Computed values

Compound & Space group & Case & Method & Remark & Highest zone-center phonon frequency [cm⁻¹] & expt. \\
\hline
Sr$_2$ZrNbO$_6$ & Pmm2, No. 25 & - & MACE-MPA-0 (machine-learned potential) & without LO-TO splitting & 651 & - \\
Ba$_2$ScTaO$_6$ & Pmm2, No. 25 & - & MACE-MPA-0 (machine-learned potential) & without LO-TO splitting & 734 & - \\
CdZnSSe & P3m1, No. 156 & at 1 GPa & DFT-PBE & without LO-TO splitting & 310 & - \\
Na$_4$PtO$_4$ & I4/m, No. 87 & - & DFT-PBE & without LO-TO splitting & 610 & - \\
Sc$_3$Fe$_2$AlO$_9$ & Cmmm, No. 65 & - & PET-OMat-S (machine-learned potential) & without LO-TO splitting & 825 & - \\
MgZnO2 & P3m1 & - & DFT-PBEsol & without LO-TO splitting & 536 & - \\
Cs$_2$HgTe & Fm$\bar{3}$m, No. 225 & - & PBE+D3(BJ) & without LO-TO splitting & 73 & - \\
TiSn3S3Se5 & Pm & - & PET-OMat-S+D3(BJ) (machine-learned potential) & without LO-TO splitting & 315 & - \\
Fe$_5$Ni$_3$Pt$_2$ & R$\bar{3}$m, No. 166 & - & PET-OMat-S (machine-learned potential) & without LO-TO splitting & 237 & - \\
B2 HfRu & Pm-3m & - & DFT (r2SCAN) & without LO-TO splitting & 170 & - \\
PtSe$_2$ & - & 2D form & DFT-PBEsol & without LO-TO splitting & 231 & - \\
Al$_2$B$_4$N$_5$As & Amm2, No. 38 & - & PET-MAD-S 1.6+D3(BJ) (machine-learned potential) & without LO-TO splitting & 1674 & - \\
diamond-cubic Ge & Fd-3m & - & PBE+SOC & without LO-TO splitting & 263 & highest zone-centre phonon = 300.6 cm⁻¹ (diamond, Raman) \\
Pb$_2$SSe & R$\bar{3}$m, No. 166 & - & DFT (LDA) & without LO-TO splitting & 197 & - \\
AlBN$_2$ & P3m1, No. 156 & - & DFT-PBEsol & without LO-TO splitting & 1020 & - \\
CrZn2Te3 & Imm2 & - & MACE-MPA-0 (machine-learned potential) & without LO-TO splitting & 191 & - \\